Calculated properties

SrCa$_{2}$Pd (space group Pnma, orthorhombic)
functional: DFT (r2SCAN)
E$_{f}$: -0.39 eV per atom

MgW$_{2}$Rh$_{9}$ (space group P4/mmm, tetragonal)
functional: DFT (r2SCAN)
E$_{f}$: -0.28 eV per atom

V2Pd8Au (space group C2/m)
functional: DFT (r2SCAN)
E$_{f}$: -0.22 eV per atom

ZnTiTeO6 (space group P-31c)
functional: DFT (r2SCAN)
E$_{f}$: -1.90 eV per atom

Ba3PdAu (space group Amm2)
functional: DFT (r2SCAN)
E$_{f}$: -0.52 eV per atom

SmYO$_{2}$Br$_{2}$ (space group P4mm, tetragonal)
functional: r2SCAN+rVV10
E$_{f}$: -3.26 eV per atom

Fe2PtCu (space group Pmmn)
functional: DFT (r2SCAN)
E$_{f}$: -0.12 eV per atom

V$_{3}$BrCl$_{7}$ (space group Cm, monoclinic)
functional: r2SCAN+U+rVV10
E$_{f}$: -1.47 eV per atom

ZrCo$_{2}$Zn (space group P4/mmm, tetragonal)
functional: DFT (r2SCAN)
E$_{f}$: -0.13 eV per atom

PuSnAsO (space group R-3m)
functional: r2SCAN+rVV10
E$_{f}$: -1.73 eV per atom

Zr$_{4}$In$_{2}$BN (space group P$\bar{3}$m1, trigonal)
functional: DFT (r2SCAN)
E$_{f}$: -0.88 eV per atom

PdSBrCl (space group P$\bar{1}$, triclinic)
functional: r2SCAN+rVV10
E$_{f}$: -0.42 eV per atom

BaBeTiO$_{4}$ (space group Cm, monoclinic)
functional: DFT (r2SCAN)
E$_{f}$: -3.21 eV per atom

CuZnAuO$_{4}$ (space group Imma, orthorhombic)
functional: DFT (r2SCAN)
E$_{f}$: -0.67 eV per atom

BaAg$_{2}$SnTeS$_{3}$ (space group P1, triclinic)
functional: r2SCAN+rVV10
E$_{f}$: -0.83 eV per atom

nickel ultraphosphate (space group P2$_{1}$/c, monoclinic)
functional: r2SCAN+U
E$_{f}$: -2.23 eV per atom